First-principles data

PBEsol run on ordered AlP0.5As0.5 (P3m1), (11-20) facet, 7.8 Å film (remark: doubtful: it includes the strain energy of another functional's geometry) finished: surface energy = 0.79 J/m²
PW91 run on Zr6CN5 (C2/m), (100) surface, 9.7 Å film (remark: doubtful: it includes the strain energy of another functional's geometry) finished: surface energy = 2.56 J/m²
PBE run on CaFCl (P63/mmc), (11-20) surface, 5.9 Å film finished: surface energy = 0.51 J/m²
PBE+D3(BJ) run on GaAlNP (R3m), (11-20) facet, 8.7 Å film (remark: doubtful: it includes the strain energy of another functional's geometry) finished: surface energy = 0.59 J/m²
MACE-MPA-0 (machine-learned potential) run on MnP-type PdSi, (001) facet, 9.1 Å film finished: surface energy = 1.47 J/m²
LDA run on ZrTiGe2 (Amm2), (010) surface, 7.7 Å film finished: surface energy = 1.83 J/m²
LDA run on anatase TiO2 (I41/amd), (110) facet, 6.6 Å film finished: surface energy = 1.63 J/m² [expt.: TiO2 (anatase, I41/amd): mean surface energy = 0.7 J/m²]
PBEsol run on CoPd (P-6m2), (11-20) surface, 9.3 Å film finished: surface energy = 2.10 J/m²
SevenNet-0 (machine-learned potential) run on Pt3NiSi4 (P21/m), (010) facet, 3.5 Å film finished: surface energy = 0.95 J/m²
r2SCAN+D3(BJ) run on Ga2Al3P2As3 (Imm2), (100) facet, 8.0 Å film (remark: doubtful: it includes the strain energy of another functional's geometry) finished: surface energy = 1.00 J/m²
PBEsol run on GaAlO3 (R3c), (11-20) facet, 4.9 Å film finished: surface energy = 1.75 J/m²
vdW-DF-C09 run on AlTaO4 (I41md), (110) facet, 4.6 Å film (remark: doubtful: it includes the strain energy of another functional's geometry) finished: surface energy = 1.53 J/m²